Task: estimate the TASK result for interstitial H near the interface of Al2O3 on cation-terminated In0.5Ga0.5As(001) (4.4 Å into the amorphous Al2O3 from interface 1, the upper cation-terminated (001) face of In0.5Ga0.5As against Al2O3, bonded to 1 O at charge +1, bonded to 1 Al at charge -1) (remark: one site in one model; one charge is only metastable; not converged with the cell's size; its depth differs with its charge; the same calculation in HSE06 missed its lab check).
Answer: trap energy E_T − E_V for the +1/0 transition, with respect to the In₀.₅Ga₀.₅As valence band 3.50 eV and trap energy E_T − E_V for the +1/-1 transition, with respect to the In₀.₅Ga₀.₅As valence band 1.30 eV

Task: estimate the HSE06-D3(BJ)//r2SCAN+rVV10 with a ωB97M-V cluster correction result for the etch step (*Si)(*SiH)2SiI + HI(g) → (*SiH)2SiI2 + *SiH (HI breaking the Si-Si back bond) on H-terminated Si(110) (one H per surface Si atom) (1.25 nm² supercell) (remark: not checked against measurements).
Answer: adsorption energy of the pre-reaction complex (negative if exothermic) -0.22 eV and ΔE_rxn from isolated reactants to product -0.39 eV